Computed values

r2SCAN meta-GGA gives LaCuO2 (P63/mmc) an ε_elec from r2SCAN of 4.57.
r2SCAN meta-GGA gives the (110) surface of Sc8Co7Rh (Pm-3m) an E_surf of 1.94 J m⁻².
r²SCAN+rVV10 predicts that BaB3N3F2 (No. 2) has a magnetic moment of 0.00 Bohr magnetons per atom.
r2SCAN meta-GGA predicts that Ge3SiO8 (No. 71) has an electron effective mass for density of states calculations of 0.32 m_0, a DOS effective mass md* for holes of 1.36 m_0, a minimum energy separation to the next conduction band for states near the CBM of 2.23 eV, a smallest principal value of the conduction-band effective mass tensor of 0.27 m_0, a heaviest principal electron mass of 0.35 m_0 and an energy of the lowest opposite-spin conduction state above the conduction band minimum of 0.00 eV.
HSE06 hybrid DFT predicts that PdSiSe (No. 29) has a computed Eg (direct) of 0.88 eV and a computed SOC-corrected band gap of 0.37 eV.
r2SCAN meta-GGA gives the Sc2Sb3Te (111) surface (No. 99) an E_surf of 0.40 J m⁻².
r²SCAN+D4 predicts that Hg9Al2Ge4F24 (P-3) has a spectral width of the transparent region above the lowest plasmon frequency of 3.00 eV, a visible light transmittance of a film 10 nm thick of 84 %, a bandwidth of hyperbolic dispersion of 2.37 eV, a CIELAB chroma of 4, a CIE L* of 83 and an a* value of 0.00.
r²SCAN+rVV10 gives Cs2Ge2Te5 (No. 198) a formation energy from the elements of -0.54 eV per atom.